DFT results

LaVSe₄ in I4₁/a, #88 by revPBE0 -> calculated band gap 1.9 eV
InSnCrCl6 in P3 by rVV10 -> electron effective mass 1.69 m_e
C₃Cl₃N₃ in C2/c, #15 by r2SCAN+D4 -> hole mass (harmonic mean over directions) 1.783 m_e
Mn₆FeInO₂ in Fm-3m, #225, -3.6% equibiaxial strain in (001) by HSE -> magnetic moment 2.7 μB/atom